Relaxed structures from a DFT study of NbCl5 adsorbed on bare monoclinic HfO2(-111)

They can include metastable forms and reference structures, such as a clean host or a free molecule. Learned potentials proposed many of the starting structures, and made any amorphous part.

A slab (Cl5Hf36NbO72), relaxed in r2SCAN+rVV10 with the first 36 atoms held:
114
Lattice="11.8704 0 0 -4.9449 11.0328 0 0 0 30" pbc="T T F"
O 7.925 3.174 5
O 2.319 6.852 5
O -3.286 10.529 5
O 10.59 0.415 5.448
O 4.985 4.093 5.448
O -0.62 7.771 5.448
O 4.385 0.5 5.553
O -1.22 4.177 5.553
O 5.045 7.855 5.553
O 8.164 0.628 5.949
Hf 9.442 2.306 5.904
O 2.559 4.306 5.949
Hf 3.837 5.984 5.904
O -3.046 7.983 5.949
Hf -1.768 9.662 5.904
O 1.771 1.988 6.135
O 8.036 5.665 6.135
O 2.431 9.343 6.135
Hf 3.791 2.556 6.16
Hf -1.815 6.234 6.16
Hf 4.451 9.911 6.16
Hf 6.25 0.095 6.445
Hf 0.579 0.316 6.425
Hf 0.645 3.773 6.445
Hf 6.844 3.994 6.425
Hf 6.91 7.45 6.445
Hf 1.239 7.671 6.425
O 5.826 2.099 6.943
O 0.221 5.776 6.943
O 6.486 9.454 6.943
O -0.571 2.208 7.154
O 5.695 5.886 7.154
O 0.089 9.564 7.154
O 8.513 3.061 7.492
O 2.908 6.738 7.492
O -2.697 10.416 7.492
O 3.739 2.894 8.127
O -1.87 6.569 8.132
O 4.398 10.261 8.129
O 6.64 0.183 8.5
O 1.031 3.856 8.501
O 7.299 7.54 8.497
O 0.227 0.27 8.742
O 6.491 3.942 8.729
O 0.886 7.621 8.733
Hf 5.488 2.02 9.029
Hf -0.118 5.707 9.031
Hf 6.141 9.388 9.052
O 4.213 0.428 9.191
O -1.39 4.107 9.2
O 4.87 7.785 9.173
Hf -0.301 2.252 9.303
Hf 5.984 5.928 9.266
Hf 0.382 9.603 9.28
Hf 8.535 3.546 9.49
Hf 2.934 7.223 9.501
Hf -2.668 10.854 9.474
O 9.645 1.68 9.598
O 4.042 5.353 9.57
O -1.56 9.02 9.563
Hf 2.78 3.783 9.721
Hf -2.845 7.438 9.749
Hf 8.388 0.065 9.758
O 1.784 1.823 10.024
O 8.023 5.521 10.032
O 2.418 9.194 10.045
O 7.228 1.928 10.278
O 1.613 5.598 10.275
O -3.978 9.272 10.284
O 4.518 2.89 10.631
O -1.089 6.556 10.647
O 5.141 10.204 10.644
O -0.222 2.748 11.336
O 6.003 6.434 11.266
O 0.408 10.097 11.289
O 8.854 3.611 11.618
O 3.219 7.231 11.608
O -2.356 10.924 11.607
O 2.42 3.672 11.805
O -3.193 7.378 11.828
O 8.026 0 11.855
Hf 1.52 1.69 12.139
Hf 7.598 2.011 12.312
Hf 7.656 5.498 12.329
Hf 2.001 5.662 12.333
Hf 2.08 9.127 12.342
O 0.191 0.147 12.367
Hf -3.603 9.373 12.375
Hf 4.477 3.248 12.6
O 6.491 3.807 12.564
Hf -1.126 6.913 12.611
O 0.885 7.441 12.617
Hf 5.121 10.598 12.674
O 6.371 8.843 12.841
O 5.716 1.489 12.887
Hf -1.304 3.523 12.886
O 0.119 5.079 12.916
Hf 5.068 7.175 12.865
Hf -0.506 10.819 12.904
O 9.491 1.655 13.109
O -1.661 8.909 13.142
O 3.285 1.705 13.226
O 3.87 5.27 13.204
O -2.343 5.386 13.275
O 3.923 9.004 13.3
O 0.387 2.341 13.848
O 6.58 6.282 13.762
O 1.008 9.938 13.778
Cl -3.122 10.793 15.096
Cl 5.613 10.954 15.283
Nb 0.397 1.701 15.601
Cl -1.428 3.414 15.579
Cl 2.288 2.913 16.128
Cl -0.148 1.544 17.852

A slab (Cl5Hf36NbO72), relaxed in r2SCAN+rVV10 with the first 36 atoms held:
114
Lattice="11.8704 0 0 -4.9449 11.0328 0 0 0 30" pbc="T T F"
O 7.925 3.174 5
O 2.319 6.852 5
O -3.286 10.529 5
O 10.59 0.415 5.448
O 4.985 4.093 5.448
O -0.62 7.771 5.448
O 4.385 0.5 5.553
O -1.22 4.177 5.553
O 5.045 7.855 5.553
O 8.164 0.628 5.949
Hf 9.442 2.306 5.904
O 2.559 4.306 5.949
Hf 3.837 5.984 5.904
O -3.046 7.983 5.949
Hf -1.768 9.662 5.904
O 1.771 1.988 6.135
O 8.036 5.665 6.135
O 2.431 9.343 6.135
Hf 3.791 2.556 6.16
Hf -1.815 6.234 6.16
Hf 4.451 9.911 6.16
Hf 6.25 0.095 6.445
Hf 0.579 0.316 6.425
Hf 0.645 3.773 6.445
Hf 6.844 3.994 6.425
Hf 6.91 7.45 6.445
Hf 1.239 7.671 6.425
O 5.826 2.099 6.943
O 0.221 5.776 6.943
O 6.486 9.454 6.943
O -0.571 2.208 7.154
O 5.695 5.886 7.154
O 0.089 9.564 7.154
O 8.513 3.061 7.492
O 2.908 6.738 7.492
O -2.697 10.416 7.492
O 3.741 2.9 8.135
O -1.874 6.55 8.133
O 4.405 10.272 8.114
O 6.628 0.194 8.499
O 1.03 3.862 8.505
O 7.306 7.533 8.492
O 0.22 0.274 8.742
O 6.494 3.941 8.735
O 0.883 7.61 8.738
Hf 5.474 2.027 9.049
Hf -0.116 5.706 9.03
Hf 6.155 9.383 9.033
O 4.874 7.786 9.148
O 4.217 0.423 9.21
O -1.389 4.103 9.241
Hf -0.305 2.264 9.313
Hf 5.99 5.926 9.261
Hf 0.376 9.6 9.292
Hf 8.53 3.537 9.505
Hf 2.943 7.221 9.482
O -1.567 9.017 9.541
Hf -2.67 10.847 9.477
O 9.642 1.682 9.598
O 4.053 5.352 9.573
Hf 8.367 0.081 9.715
Hf 2.801 3.774 9.745
Hf -2.844 7.444 9.752
O 1.776 1.837 9.99
O 8.036 5.511 10.047
O 2.434 9.196 9.988
O 7.22 1.937 10.289
O 1.624 5.575 10.285
O -3.982 9.28 10.272
O -1.076 6.578 10.637
O 5.117 10.195 10.601
O 4.507 2.871 10.672
O 6.028 6.472 11.241
O 0.402 10.002 11.311
O -0.233 2.708 11.4
O 3.211 7.26 11.577
O -2.359 10.934 11.602
O 8.821 3.578 11.675
O -3.185 7.409 11.823
O 3.049 11.017 11.792
O 2.449 3.631 11.862
Hf 1.466 1.683 12.07
O 0.156 0.178 12.304
Hf 7.587 1.972 12.335
Hf 7.647 5.506 12.316
Hf 2 5.658 12.322
Hf 2.13 9.085 12.27
Hf -3.588 9.388 12.397
O 6.457 3.81 12.551
Hf -1.11 6.923 12.598
O 0.908 7.415 12.634
Hf 5.114 10.594 12.558
Hf 4.496 3.263 12.693
Hf 5.076 7.193 12.837
O 6.377 8.868 12.805
O 5.675 1.479 12.899
O 0.113 5.054 12.893
Hf -1.359 3.57 12.972
Hf -0.423 10.708 13.031
O 9.497 1.537 13.093
O 3.918 5.339 13.087
O -2.351 5.431 13.214
O -1.632 8.904 13.16
O 3.201 1.549 13.346
O 3.957 9.023 13.278
O 6.58 6.302 13.744
O 1.16 9.887 13.767
O 0.924 2.319 14.059
Cl -3.816 10.455 14.975
Nb 2.222 1.641 15.136
Cl 10.243 3.411 15.349
Cl 3.844 3.466 15.349
Cl 4.113 0.114 15.678
Cl 1.49 2.141 17.233

A slab (Cl5Hf36NbO72), relaxed in r2SCAN+rVV10 with the first 36 atoms held:
114
Lattice="11.8704 0 0 -4.9449 11.0328 0 0 0 30" pbc="T T F"
O 7.925 3.174 5
O 2.319 6.852 5
O -3.286 10.529 5
O 10.59 0.415 5.448
O 4.985 4.093 5.448
O -0.62 7.771 5.448
O 4.385 0.5 5.553
O -1.22 4.177 5.553
O 5.045 7.855 5.553
O 8.164 0.628 5.949
Hf 9.442 2.306 5.904
O 2.559 4.306 5.949
Hf 3.837 5.984 5.904
O -3.046 7.983 5.949
Hf -1.768 9.662 5.904
O 1.771 1.988 6.135
O 8.036 5.665 6.135
O 2.431 9.343 6.135
Hf 3.791 2.556 6.16
Hf -1.815 6.234 6.16
Hf 4.451 9.911 6.16
Hf 6.25 0.095 6.445
Hf 0.579 0.316 6.425
Hf 0.645 3.773 6.445
Hf 6.844 3.994 6.425
Hf 6.91 7.45 6.445
Hf 1.239 7.671 6.425
O 5.826 2.099 6.943
O 0.221 5.776 6.943
O 6.486 9.454 6.943
O -0.571 2.208 7.154
O 5.695 5.886 7.154
O 0.089 9.564 7.154
O 8.513 3.061 7.492
O 2.908 6.738 7.492
O -2.697 10.416 7.492
O 3.728 2.863 8.127
O -1.869 6.567 8.127
O 4.393 10.241 8.13
O 6.631 0.178 8.504
O 1.033 3.864 8.496
O 7.293 7.534 8.503
O 0.227 0.257 8.733
O 6.488 3.939 8.728
O 0.883 7.621 8.733
Hf 5.499 2.022 9.035
Hf -0.121 5.702 9.032
Hf 6.137 9.385 9.04
O -1.396 4.111 9.186
O 4.887 7.774 9.228
O 4.224 0.419 9.265
Hf -0.278 2.245 9.261
Hf 5.982 5.913 9.297
Hf 0.348 9.603 9.306
Hf 8.531 3.53 9.503
O 4.026 5.348 9.535
Hf 2.946 7.182 9.464
Hf -2.676 10.877 9.505
O 9.656 1.679 9.563
O -1.582 9.018 9.555
Hf 8.388 0.117 9.739
Hf 2.765 3.755 9.732
Hf -2.846 7.42 9.737
O 1.772 1.818 10.034
O 8.025 5.504 10.029
O 2.43 9.183 9.998
O 7.225 1.923 10.283
O 1.627 5.625 10.285
O -3.987 9.274 10.291
O 4.528 2.932 10.603
O -1.096 6.559 10.632
O 5.174 10.254 10.635
O -0.231 2.782 11.239
O 5.966 6.265 11.338
O 0.373 9.916 11.388
O 8.777 3.563 11.628
O 3.253 7.294 11.633
O -2.364 10.893 11.667
O 2.405 3.692 11.789
O -3.237 7.302 11.808
O 3.064 11.014 11.805
Hf 2.104 9.038 12.084
Hf 1.396 1.808 12.316
Hf 7.693 5.388 12.326
Hf 2.025 5.68 12.346
Hf -3.624 9.293 12.34
Hf 7.594 1.953 12.411
O 0.25 0.092 12.552
Hf 4.476 3.204 12.57
Hf -1.137 6.888 12.599
O 0.895 7.48 12.621
Hf 5.203 10.658 12.627
O 5.627 1.333 12.668
O 6.49 3.707 12.723
Hf -1.179 3.488 12.839
O 0.134 5.156 12.841
O 6.297 8.785 12.818
O 9.61 1.607 13.016
Hf 5.12 7.041 13.01
Hf -0.705 10.884 12.976
O 3.921 5.193 13.131
O -1.724 8.843 13.107
O 3.237 1.741 13.232
O -2.314 5.338 13.296
O 3.81 9.196 13.364
O 0.32 2.594 13.742
O 6.66 6.217 13.809
O 1.415 9.813 13.978
Nb 2.888 9.811 15.048
Cl 7.472 1.232 15.078
Cl 3.423 7.325 15.275
Cl -1.112 10.771 15.346
Cl 5.223 10.555 15.387
Cl 2.119 9.544 17.174
